First-principles data

Formula & Symmetry & Case & Functional & Remark & Result \\
\hline
SnC & #186 & - & PBEsol & - & lowest optical phonon at the zone centre (negative if imaginary) 75.14 cm⁻¹ \\
WS3 & P-421m & - & r²SCAN & doubtful: it includes the strain energy of another functional's geometry & formation energy -0.3 eV/atom \\
Ca2TiSiO6 & Fm-3m & +1.2% uniaxial strain along [001] & PBE & - & computed band gap 2.4 eV \\
YLuSe2F2 & #166 & (0001) in-plane biaxial strain of +1.6%, no out-of-plane cell relaxation & PBE & without LO-TO splitting & highest zone-center phonon frequency 404 cm-1 \\
Ca3AsSb & #221 & - & PBEsol & - & lowest optical phonon at the zone centre (negative if imaginary) -61.76 cm⁻¹ \\
AgCu2Sb & #216 & under an applied pressure of 6 GPa & PET-MAD-S 1.6 (machine-learned potential) & - & volume 16 Å³/atom \\
SnSiO4 & #216 & - & LDA & - & lowest optical phonon at the zone centre (negative if imaginary) -140.6 cm⁻¹ \\
Al4TeSe2S & - & 2D sheet & PBE+D4 & doubtful & electron affinity 3.8 eV \\
InAlSe3 & #8 & - & SCAN & - & mean electron effective mass 0.14 m_e \\
CaPbZr2O6 & #123 & - & PBE & - & formation energy -2.8 eV/atom \\
B2 AuZn & - & - & MS2 & - & density of states within about 0.4 eV of the Fermi level 0.237 states/eV per atom \\
GeSiO4 & #65 & - & PBEsol & - & computed smallest direct gap 2.681 eV \\